DFT results

formula, space group, theory, result
La₂NiIr₃Ga₄, P4̄m2, r²SCAN, "electrons per atom (filled shells, La 5d) 2.0; band centre from the Fermi level (filled shells, La 5d) -3.00 eV; electrons per atom (filled shells, La 4f) 0.2; band centre from the Fermi level (filled shells, La 4f) -2.01 eV; electrons per atom (filled shells, Ni 3d) 8.9; band centre from the Fermi level (filled shells, Ni 3d) -1.91 eV"
YMg4Al2, Cmmm, r²SCAN, "electrons per atom (filled shells, Y 4d) 2.2; band centre from the Fermi level (filled shells, Y 4d) -1.67 eV; electrons per atom (filled shells, Al 3p) 3.1; band centre from the Fermi level (filled shells, Al 3p) -2.30 eV"
antiperovskite K₃OI, -, r²SCAN+rVV10, "electrons per atom (filled shells, K 3p) 6.0; band centre from the valence band top (filled shells, K 3p) -14.05 eV; electrons per atom (filled shells, O 2p) 5.4; band centre from the valence band top (filled shells, O 2p) -0.47 eV; electrons per atom (filled shells, I 5p) 5.6; band centre from the valence band top (filled shells, I 5p) -3.90 eV"
C₁₃H₁₈N₂O, P2₁, r²SCAN+rVV10, "electrons per atom (filled shells, C 2p) 2.8; band centre from the valence band top (filled shells, C 2p) -5.44 eV; electrons per atom (filled shells, H 1s) 0.7; band centre from the valence band top (filled shells, H 1s) -5.84 eV; electrons per atom (filled shells, O 2p) 4.7; band centre from the valence band top (filled shells, O 2p) -3.45 eV"
C₁₇H₁₆BrNO₃S, P1̄, r²SCAN+rVV10, "electrons per atom (filled shells, N 2p) 3.5; band centre from the valence band top (filled shells, N 2p) -5.47 eV; electrons per atom (filled shells, S 3p) 1.5; band centre from the valence band top (filled shells, S 3p) -7.73 eV; electrons per atom (filled shells, Br 4p) 5.0; band centre from the valence band top (filled shells, Br 4p) -2.65 eV"
Co₃TiO₈, P6₃mc, r²SCAN+U, "electrons per atom (filled shells, Co 3d) 6.9; band centre from the valence band top (filled shells, Co 3d) -3.37 eV; electrons per atom (filled shells, Ti 3d) 1.8; band centre from the valence band top (filled shells, Ti 3d) -3.46 eV; electrons per atom (filled shells, O 2p) 4.8; band centre from the valence band top (filled shells, O 2p) -2.93 eV"
NaFe3Al6Si6O21(BO3)3F, R3m, r²SCAN+U, "electrons per atom (filled shells, Fe 3d) 5.6; band centre from the valence band top (filled shells, Fe 3d) -5.57 eV; electrons per atom (filled shells, Al 3p) 0.7; band centre from the valence band top (filled shells, Al 3p) -4.37 eV; electrons per atom (filled shells, Si 3p) 0.9; band centre from the valence band top (filled shells, Si 3p) -5.09 eV"
Ca₁₅NiIr₄O₂₄, C2, r²SCAN+U, "electrons per atom (filled shells, Ni 3d) 8.2; band centre from the Fermi level (filled shells, Ni 3d) -4.38 eV; electrons per atom (filled shells, Ir 5d) 6.7; band centre from the Fermi level (filled shells, Ir 5d) -3.80 eV; electrons per atom (filled shells, O 2p) 5.2; band centre from the Fermi level (filled shells, O 2p) -3.71 eV"